Computed values

formula	system	method	remark	electronic reaction energy ΔE_r [eV]	Δ_rG at 200 °C, p_i = 1 bar for every gas [eV]	Δ_rG at 300 °C, p_i = 1 bar for every gas [eV]	Δ_rG at 400 °C, p_i = 1 bar for every gas [eV]
reaction Ni(acac)2(g) → Ni(s) + 5/2 C2H4(g) + 4 CO(g) + CH4(g)	acac: acetylacetonate	r²SCAN+rVV10//rev-vdW-DF2	this method missed its lab check, putting depositions too far uphill	6.41	0.95	-0.07	-1.07
reaction Cu(acac)2(g) + Al(CH3)3(g) + 5/2 H2(g) → CuAl(s) + 2 CH3C(O)CHCCH2(g) + 3 CH4(g) + 2 H2O(g)	acac: acetylacetonate	r²SCAN+rVV10//rev-vdW-DF2	this method missed its lab check, putting depositions too far uphill	0.50	-1.21	-1.61	-1.99
reaction Ru(acac)3(g) + 11/6 Al(CH3)3(g) → Ru(s) + 11/6 Al(acac)(CH3)2(g) + 2/3 CH3CHO(g) + 11/4 C2H4(g) + 5/6 CO2(g)	acac: acetylacetonate	r²SCAN+rVV10//rev-vdW-DF2	this method missed its lab check, putting depositions too far uphill	-2.02	-4.42	-4.88	-5.34
reaction Ru(C6H6)(chd)(g) + Al(CH3)3(g) → RuAl(s) + 37/18 C6H6(g) + 8/3 CH4(g)	chd: 1,3-cyclohexadiene	rev-vdW-DF2	this method missed its lab check, putting depositions too far uphill	-3.95	-5.40	-5.69	-5.97
reaction 19/2 ScSi(s) + Sc(MeCp)3(g) → 21/2 ScH2(s) + 19/2 SiC(s) + 17/2 C(s)	-	rev-vdW-DF2	this method missed its lab check, putting depositions too far uphill	-9.95	-9.19	-8.62	-8.05
reaction Ti(CH3CH(CH3)O)4(g) + 7/2 N2H4(g) → TiN(s) + 4 CH3C(CH3)O(g) + 6 NH3(g)	-	RPBE//rev-vdW-DF2	this method missed its lab check, putting depositions too far uphill	-3.32	-8.08	-8.95	-9.83
reaction ZrCpCl3(g) + 23/3 SiH2Cl2(g) → ZrSi2(s) + 17/3 SiCl2(g) + 5/2 C2H4(g) + 5/3 H2(g) + 7 HCl(g)	-	r²SCAN+rVV10//rev-vdW-DF2	this method missed its lab check, putting depositions too far uphill	16.60	10.86	9.71	8.57
the reaction 2/11 Co(s) + Zn(C2H5)2(g) → 1/11 Co2Zn11(s) + 3/2 C(s) + 5/2 CH4(g)	-	r²SCAN+rVV10//rev-vdW-DF2	this method missed its lab check, putting depositions too far uphill	-2.57	-3.33	-3.47	-3.60
reaction 7/4 ZrI4(g) + 1/2 Si2Cl6(g) + 7/2 H2(g) → ZrSi(s) + 3/4 ZrCl4(g) + 7 HI(g)	-	optB88-vdW//rev-vdW-DF2	this method missed its lab check, putting depositions too far uphill	5.54	3.93	3.64	3.35
reaction Co(acac)2(g) + 2 SiHCl3(g) + 3 H2(g) → CoSi2(s) + 2 CH3CCC(CH3)O(g) + 6 HCl(g) + 2 H2O(g)	acac: acetylacetonate	optB88-vdW//rev-vdW-DF2	this method missed its lab check, putting depositions too far uphill	7.24	3.76	3.04	2.33
the reaction ScCp2Cl(g) + 1/2 Si2H6(g) → ScSi(s) + 2 CpH(g) + HCl(g)	-	RPBE//rev-vdW-DF2	this method missed its lab check, putting depositions too far uphill	2.17	1.26	1.07	0.88
molybdenum film growth reaction MoF6(g) + 2 Al(CH3)3(g) → Mo(s) + 2 AlF3(g) + 3 C2H6(g)	-	RPBE//rev-vdW-DF2	this method missed its lab check, putting depositions too far uphill	-7.62	-8.18	-8.34	-8.48
the reaction 3 MoF5(g) + 6 SiH3CH3(g) → Mo3Si(s) + 5 SiF3CH3(g) + 9 H2(g) + CH3(g)	-	r²SCAN+rVV10//rev-vdW-DF2	this method missed its lab check, putting depositions too far uphill	-18.79	-21.40	-21.88	-22.38
reaction W(C6H6)2(g) + 15 O3(g) → W(s) + C6H6(g) + 6 CO2(g) + 15 O2(g) + 3 H2O(g)	-	r²SCAN+rVV10//rev-vdW-DF2	this method missed its lab check, putting depositions too far uphill	-60.23	-66.24	-67.56	-68.84
reaction Ir(hfac)(CO)2(g) + 4 CH3CH(CH3)OH(g) → Ir(s) + 4 CH3C(CH3)O(g) + 3/2 C2H2(g) + 4 CO(g) + 6 HF(g)	hfac: hexafluoroacetylacetonate	rev-vdW-DF2	this method missed its lab check, putting depositions too far uphill	6.53	-2.43	-4.10	-5.77